Simulation summary

- Ba₃Au₂Zn₂Sb₄ (barium gold zinc antimonide) in P3̄m1, no. 164: r2SCAN+rVV10 modulus of elasticity in shear 25.2 GPa, modulus of elasticity 64.9 GPa, Poisson's ratio σ 0.29, theoretical density 7.18 g/cc, bulk modulus 49.0 GPa, universal elastic anisotropy index 0.72
- Sc4CoCu2Zn in R-3m: r2SCAN modulus of elasticity in shear 48.5 GPa, modulus of elasticity 123 GPa, Poisson's ratio σ 0.27, theoretical density 5.26 g/cc, bulk modulus 89.8 GPa, universal elastic anisotropy index 0.20
- Sr3V2H2O5 in Immm: r2SCAN modulus of elasticity in shear 82.5 GPa, modulus of elasticity 203 GPa, Poisson's ratio σ 0.23, theoretical density 5.04 g/cc, bulk modulus 122 GPa, universal elastic anisotropy index 0.21
- Zr4FeN2 in Cmcm: r2SCAN modulus of elasticity in shear 109 GPa, modulus of elasticity 270 GPa, Poisson's ratio σ 0.24, theoretical density 7.03 g/cc, bulk modulus 174 GPa, universal elastic anisotropy index 0.04
- Pt₂Sb (platinum antimonide) in Cmc2₁, no. 36: r2SCAN modulus of elasticity in shear 49.0 GPa, modulus of elasticity 134 GPa, Poisson's ratio σ 0.37, theoretical density 15.4 g/cc, bulk modulus 168 GPa, universal elastic anisotropy index 1.7
- HgCdTeS in R3m, no. 160: r2SCAN+rVV10 modulus of elasticity in shear 13.3 GPa, modulus of elasticity 36.7 GPa, Poisson's ratio σ 0.38, theoretical density 6.60 g/cc, bulk modulus 50.0 GPa, universal elastic anisotropy index 1.7
- ditungsten pentoxide (W₂O₅) in P2/m, no. 10: r2SCAN+U modulus of elasticity in shear 80.3 GPa, modulus of elasticity 214 GPa, Poisson's ratio σ 0.33, theoretical density 7.89 g/cc, bulk modulus 207 GPa, universal elastic anisotropy index 6.0
- Sc-Ru-Ag compound Sc₃RuAg₂ in P4/mmm, no. 123: r2SCAN modulus of elasticity in shear 41.5 GPa, modulus of elasticity 110 GPa, Poisson's ratio σ 0.32, theoretical density 6.70 g/cc, bulk modulus 103 GPa, universal elastic anisotropy index 0.17
- Hf-Zr-Co compound HfZr₄Co₅ in P4/mmm, no. 123: r2SCAN modulus of elasticity in shear 70.7 GPa, modulus of elasticity 181 GPa, Poisson's ratio σ 0.28, theoretical density 8.49 g/cc, bulk modulus 137 GPa, universal elastic anisotropy index 0.01
- Y₃Ag₄ScS₈ (yttrium silver scandium sulfide) in R3̄m, no. 166: r2SCAN+rVV10 modulus of elasticity in shear 18.5 GPa, modulus of elasticity 51.4 GPa, Poisson's ratio σ 0.39, theoretical density 5.03 g/cc, bulk modulus 73.9 GPa, universal elastic anisotropy index 4.6
- Ca-Nb-Al compound CaNb₂Al₄ in I4/mmm, no. 139: r2SCAN modulus of elasticity in shear 64.6 GPa, modulus of elasticity 160 GPa, Poisson's ratio σ 0.24, theoretical density 4.21 g/cc, bulk modulus 100 GPa, universal elastic anisotropy index 0.49
- In₂TeS₂ in I4₁md, no. 109: r2SCAN+rVV10 modulus of elasticity in shear 13.2 GPa, modulus of elasticity 32.5 GPa, Poisson's ratio σ 0.23, theoretical density 4.52 g/cc, bulk modulus 20.3 GPa, universal elastic anisotropy index 0.18